Computed values

TiRhCoTl [F-43m] / WC / DOS within ~0.2 eV of E_F 0.526 states/eV per atom / Fermi velocity averaged over the Fermi surface 3.147 10⁵ m/s / spin polarization ratio near the Fermi energy 55.67 % / largest local spin magnetic moment μ_spin 0.922 μB
Ba2HfSe4 [P21/m], +2.25% [100]/[010] shear strain / r2SCANh / calculated band gap E_g 3.10 eV
TaTi7N4 [P3m1] / HSE12s / V/N 12.2 Å3/atom
Zr2Ir3CuSi4 [P-4m2], +1% isotropic strain within the (001) plane / optPBE-vdW / DOS within ~0.2 eV of E_F 0.469 states/eV per atom / strain energy 0.804 meV atom⁻¹ / direction-averaged in-plane stress σ_ip (positive for tension) 0.882 GPa
Fe5CoPt4 [Cmmm] / EAM (force field) / V/N 12.5 Å3/atom
thiourea (CH4N2S) [Pnma] / HSE06+D3 (remark: doubtful) / hole effective mass (harmonic mean over directions) 1.355 m_0
ZrTa3Pt2Ge4 [Cm], uniaxial strain ε = +1% along [001] / DFT-LDA / calculated band gap E_g 0.00 eV
TiCr2Pt9 [P4/mmm] / r2SCAN meta-GGA / formation energy -0.55 eV atom⁻¹
TaNi7 [Fm-3m], uniaxial strain ε = +3% along [110] / r2SCAN-L / calculated band gap E_g 0.00 eV
CdHgSSe [Pmm2] / HSE06 hybrid DFT / calculated band gap E_g 0.90 eV
Zr3Pt2NiGe3 [P3m1] / PBEsol+DMFT / calculated band gap E_g 0.88 eV
L12 VPt3 / PBEsol+DMFT / max. long-lived d moment (PM state) 1.358 μB / largest instantaneous d-shell magnetic moment 2.221 μB / mass enhancement m*/m 2.088